Computed values

SrAuAl₃ [I4mm, #107] | r2SCAN | compression modulus: 74 GPa
ZrCu₄Au [F4̄3m, #216] | r2SCAN | compression modulus: 167 GPa
SrCuSb [P6̄m2, #187] | r2SCAN+rVV10 | compression modulus: 56 GPa
BaMgGa₂Sn₂ [P3̄m1, #164] | r2SCAN | compression modulus: 40 GPa
CaPd₄In₃ [P4/mmm, #123] | r2SCAN | compression modulus: 106 GPa
wadeite-type K₂TiSi₃O₉ | r2SCAN | compression modulus: 80 GPa
AgAuZn [P63/mmc] | r2SCAN | compression modulus: 119 GPa
ScTi₂Co₂ [I4/mmm, #139] | r2SCAN | compression modulus: 139 GPa
Ti2TaGe [P4/mmm] | r2SCAN | compression modulus: 150 GPa
Nb₄RhPt₃ [C2/m, #12] | r2SCAN | compression modulus: 247 GPa
HfNi₁₂Al₃ [P4/mmm, #123] | r2SCAN | compression modulus: 201 GPa
CaVSiO₅ [C2/c, #15] | r2SCAN+U | compression modulus: 141 GPa
SrFeGa₃ [Pm3̄m, #221] | r2SCAN | compression modulus: 66 GPa
CaMgZn₂Al [I4̄m2, #119] | r2SCAN | compression modulus: 55 GPa
Cu₃FeS₈ [R3̄, #148] | r2SCAN | compression modulus: 102 GPa
GaBi [C2/m, #12] | r2SCAN+rVV10 | compression modulus: 53 GPa